a collision-limit estimate on ωB97M-V//PBE0-D3(BJ) run on the gas-phase reaction Ti(NiPr2)(OMe)3 → Ti(OMe)3 + NiPr2 (remark: not checked against measurements; unsure, as CCSD(T) disagrees) finished: log10 of the upper-bound first-order rate constant (s⁻¹) in the high-pressure limit at 200 °C = -9.9, log10 of the upper-bound first-order rate constant (s⁻¹) in the high-pressure limit at 300 °C = -4.6, log10 of the upper-bound first-order rate constant (s⁻¹) in the high-pressure limit at 400 °C = -0.8
a collision-limit estimate on PBE0-D3(BJ) run on gas-phase reaction Ti(NH2)(OMe)3 → Ti(OMe)3 + NH2 (remark: not checked against measurements) finished: log10 of the upper-bound first-order rate constant (s⁻¹) in the high-pressure limit at 200 °C = -17.2, log10 of the upper-bound first-order rate constant (s⁻¹) in the high-pressure limit at 300 °C = -11.0, log10 of the upper-bound first-order rate constant (s⁻¹) in the high-pressure limit at 400 °C = -6.6
a collision-limit estimate on ωB97M(2)//PBE0-D3(BJ) run on gas-phase reaction Ru(Me-amd)2(CO)2 → Ru(Me-amd)2(CO) + CO, Me-amd: N,N'-dimethylacetamidinato (remark: not checked against measurements) finished: log10 of the upper-bound first-order rate constant (s⁻¹) in the high-pressure limit at 200 °C = -1.7, log10 of the upper-bound first-order rate constant (s⁻¹) in the high-pressure limit at 300 °C = 1.8
a collision-limit estimate on PBE0-D3(BJ) run on gas-phase reaction Ga(CF3)Cl2 → Ga(CF3)Cl + Cl (remark: not checked against measurements) finished: log10 of the upper-bound first-order rate constant (s⁻¹) in the high-pressure limit at 200 °C = -27.3, log10 of the upper-bound first-order rate constant (s⁻¹) in the high-pressure limit at 300 °C = -19.5, log10 of the upper-bound first-order rate constant (s⁻¹) in the high-pressure limit at 400 °C = -14.0
a collision-limit estimate on PBE0-D3(BJ) run on gas-phase reaction AlMeCl2(PMe3) → AlMeCl2 + PMe3 (remark: not checked against measurements) finished: log10 of the upper-bound first-order rate constant (s⁻¹) in the high-pressure limit at 200 °C = 3.6, log10 of the upper-bound first-order rate constant (s⁻¹) in the high-pressure limit at 300 °C = 6.2, log10 of the upper-bound first-order rate constant (s⁻¹) in the high-pressure limit at 400 °C = 8.1
a collision-limit estimate on ωB97M-V//PBE0-D3(BJ) run on the gas-phase reaction Hf(OMe)3(OiPr) → Hf(OMe)3 + OiPr (remark: not checked against measurements) finished: log10 of the upper-bound first-order rate constant (s⁻¹) in the high-pressure limit at 200 °C = -34.6, log10 of the upper-bound first-order rate constant (s⁻¹) in the high-pressure limit at 300 °C = -25.0, log10 of the upper-bound first-order rate constant (s⁻¹) in the high-pressure limit at 400 °C = -18.3
a collision-limit estimate on ωB97M(2)//PBE0-D3(BJ) run on gas-phase reaction [InMeCl2]2 → 2 InMeCl2 (remark: not checked against measurements) finished: log10 of the upper-bound first-order rate constant (s⁻¹) in the high-pressure limit at 200 °C = 4.5, log10 of the upper-bound first-order rate constant (s⁻¹) in the high-pressure limit at 300 °C = 7.1, log10 of the upper-bound first-order rate constant (s⁻¹) in the high-pressure limit at 400 °C = 8.9
a collision-limit estimate on CCSD(T)//PBE0-D3(BJ) run on the gas-phase reaction NbCl5(PH3) → NbCl5 + PH3 (remark: not checked against measurements) finished: log10 of the upper-bound first-order rate constant (s⁻¹) in the high-pressure limit at 200 °C = 11.0, log10 of the upper-bound first-order rate constant (s⁻¹) in the high-pressure limit at 300 °C = 12.0